Computed values

ordered Mg₀.₅Zn₁.₅VO₄ [R-3m] was studied in r2SCAN meta-GGA, where its formation energy from the elements equals -2.23 eV atom⁻¹. NbVInC [P-3m1] was studied in r²SCAN+SOC, where its formation energy from the elements equals -0.49 eV atom⁻¹. Within r²SCAN+D3(BJ)+SOC, Cs₂SCl₄Br₂ [I4/mmm] is found to have an atomic volume of 30.7 Å^3/atom. Bi₂SeO₆ [Ccce] was studied in r²SCAN+D3(BJ)-ATM, where its formation energy from the elements equals -1.13 eV atom⁻¹. Within OFR2, a film, in (100) orientation, of Fe₄Pd₄Ni₅ (with a thickness of about 9 Å, orientation given in the ordered crystal's own axes) is found to have a magnetization M of 1.32 μB/atom. A Sn-on-In substitution (Sn_In) (next to 12 Cu, 3 Hf and 1 In) in HfCu₈In₃ [Cm] (1 in every 9 substituted) was studied in optPBE-vdW (remark: doubtful: it includes the strain energy of another functional's geometry), where its substitution energy E_sub equals 0.28 eV. Within vdW-DF3-opt2, a neutral Ge-on-Cu antisite (site 2 of 2) in La2Cu3Ge [Fmmm] (36-atom cell, from the pure elements) (remark: doubtful: it includes the strain energy of another functional's geometry) is found to have a formation enthalpy of -1.16 eV. Within r2SCAN meta-GGA, ScHf₂TaC₄ [P2/m] is found to have a lattice constant a of 5.601 Å, a b-axis lattice constant of 3.243 Å and a unit-cell edge length c of 5.625 Å. Within HSE06 hybrid DFT, VPt₈ [I4/mmm] is found to have a formation energy from the elements of -0.32 eV atom⁻¹. Within r2SCAN meta-GGA, MnCuO₂ [I4₁22] is found to have a computed band gap of 0.00 eV. Within r2SCAN meta-GGA, Be substituting for Zn in kesterite Cu2ZnGeS4 [I-4] (1 in 4) is found to have a substitution energy E_sub of -0.35 eV. monoclinic double perovskite Sr₂ScNbO₆ (010) (8.5 Å thin film) was studied in SevenNet-0 (machine-learned potential), where its E_surf equals 1.01 J/m2. Within r2SCAN meta-GGA, a Sb-on-Au substitution (Sb_Au) in Nb₃Au₂ [I4/mmm] (1 in every 10 substituted) is found to have a N(E) within ~0.4 eV of EF of 0.573 states/eV per atom. Within r2SCAN meta-GGA, Ta₂Nb₅ (0001) [R-3m] (19.9 Å thin film) is found to have an E_surf of 2.86 J/m2. Within r2SCAN meta-GGA, In substituting for Al (site 4 of 4) in Ga4Al4As7Sb [Cm] (1 in 8) is found to have a lattice constant a of 26.67 Å, a b-axis lattice constant of 4.073 Å, a unit-cell edge length c of 7.053 Å, an average of the 4 shortest interatomic distances from the doping site of 2.602 Å and a change in cell volume per atom of 1.359 %. A neutral O vacancy (V_O) (site 3 of 3) in Sc₆O₅ [C2/m] (cell size N_atoms = 33) was studied in r²SCAN+rVV10, where its N(E) within ~0.4 eV of EF equals 0.478 states/eV per atom.